Simulation summary

We ran r²SCAN+rVV10 on the m-ZrO2(111) surface (P21/c phase) (bare, lowest termination found) (remark: not checked against measurements) and found that its surface energy is 1.56 J/m².
We ran r²SCAN+rVV10 on the m-HfO2(100) surface (P21/c phase) (with water at a chemical potential of -1.5 eV from a free molecule's energy at 0 K, lowest termination found) (remark: this method missed its lab check) and found that its surface energy is 1.68 J/m².
When the (210) surface of rock salt (Fm-3m) MgO (with water at a chemical potential of -1.5 eV from a free molecule's energy at 0 K, lowest termination found) is calculated with r²SCAN+rVV10 (remark: this method missed its lab check), the surface energy is 1.56 J/m².
We ran r²SCAN+rVV10 on the (010) surface of brookite (Pbca) TiO2 (long axis a, with water at a chemical potential of -1.5 eV from a free molecule's energy at 0 K, lowest termination found) (remark: not checked against measurements) and found that its surface energy is 1.28 J/m² and its water coverage is 0 H2O per nm².
We ran r²SCAN+rVV10 on the (01-12) surface of α (corundum, R-3c) Al2O3 (with water at a chemical potential of -1.0 eV from a free molecule's energy at 0 K, lowest termination found) (remark: this method missed its lab check) and found that its surface energy is 1.05 J/m².
We ran r²SCAN+rVV10 on the (11-20) surface of wurtzite (P63mc) AlN (with water at a chemical potential of -1.0 eV from a free molecule's energy at 0 K, lowest termination found) (remark: this method missed its lab check) and found that its surface energy is -0.62 J/m².
We ran r²SCAN+rVV10 on the (211) surface of antipolar orthorhombic (Pbca) Hf0.5Zr0.5O2 (long axis a, with water at a chemical potential of -1.0 eV from a free molecule's energy at 0 K, lowest termination found) (remark: this method missed its lab check) and found that its surface energy is 1.18 J/m².